Computed values

[r2SCAN+SOC] Cu5ScY4 (space group P4/mmm, tetragonal): D(E) averaged from about 0.2 eV below to about 0.2 eV above EF = 0.596 states/eV per atom
[r2SCAN] α-CaB2H8 (space group Fddd), neutral Li interstitial, 44-atom cell: maximum host-atom displacement Δr_max = 0.408 Å
[PBEsol] Au3Ni (space group P4/mmm, tetragonal), neutral gold-site vacancy (V_Au) (13-fold site), Au-rich limit, 32-atom supercell: ΔEf = 1.4 eV
[PBEsol] CsCl-type CoSi, cadmium-for-cobalt substitution (Cd_Co), sublattice concentration 1/16: D(E) averaged from about 0.4 eV below to about 0.4 eV above EF = 0.710 states/eV per atom, spin polarisation in the vicinity of the Fermi level = -24.71 %, total spin moment per cell = 5.38 μB, largest local magnetic moment (spin contribution) = 0.573 μB